Nb2Si3C5 [R3m], under an applied pressure of 6 GPa / PBEsol / density of states within about 0.2 eV of the Fermi level 0.243 states/eV per atom
2H-WSSe, (0001) plane strained biaxially by +2% / PET-OMAD-S+D3(BJ) (machine-learned potential) / volume 18.2 Å³ per atom